DFT results

We ran r2SCAN+rVV10 on ThPbF6 (P-6m2) and found that its heat of formation is -3.73 eV per atom.
We ran r²SCAN on Sr2TiReO6 (I4/m) and found that its heat of formation is -2.90 eV per atom.